PBE+D3(BJ) predicts that a two-dimensional structure of SbGaSe2Te [R3m, rhombohedral] (1 monolayer) (remark: doubtful) has an ionization energy of 4.39 eV.

AM05 predicts that ordered AgI0.5Br0.5 [P4/mmm, tetragonal] has a volume of 25.4 Å³/atom.

hybrid DFT (HSE06) predicts that BiSbSeTe2 [R3m] has a calculated smallest direct gap of 0.467 eV.

DFT (LDA) gives HfTaSe4 [P2/m, monoclinic] (remark: doubtful: it includes the strain energy of another functional's geometry) a formation energy of -1.05 eV/atom.